{"formula": "Li₃PdGa₂Al₃", "sg": "No. 189", "xc": "DFT-HSE06", "remark": "without LO-TO splitting", "highest Γ-point phonon frequency [cm^-1]": 377}
{"formula": "Ni₂Co₄Al₃", "sg": "No. 164", "xc": "SevenNet-l3i5 (machine-learned potential)", "remark": "without LO-TO splitting", "highest Γ-point phonon frequency [cm^-1]": 372}
{"formula": "YSc₂Pb₄", "sg": "No. 71", "xc": "DFT-HSE06", "remark": "without LO-TO splitting", "highest Γ-point phonon frequency [cm^-1]": 236}
{"formula": "In₄AlP₄Sb", "sg": "No. 44", "xc": "DFT-r2SCAN", "remark": "without LO-TO splitting", "highest Γ-point phonon frequency [cm^-1]": 394}
{"formula": "ZrB₂C", "sg": "No. 166", "xc": "MACE-MPA-0 (machine-learned potential)", "remark": "without LO-TO splitting", "highest Γ-point phonon frequency [cm^-1]": 1365}
{"formula": "C₃H₅Sb₃O₈", "sg": "No. 36", "xc": "rVV10", "remark": "without LO-TO splitting", "highest Γ-point phonon frequency [cm^-1]": 3052}
{"formula": "SrSc2ZrO6", "sg": "P4/mmm", "xc": "MACE-MPA-0 (machine-learned potential)", "remark": "without LO-TO splitting", "highest Γ-point phonon frequency [cm^-1]": 831}
{"formula": "PuCo₂", "sg": "No. 227", "xc": "optPBE-vdW", "remark": "doubtful; without LO-TO splitting", "highest Γ-point phonon frequency [cm^-1]": 309}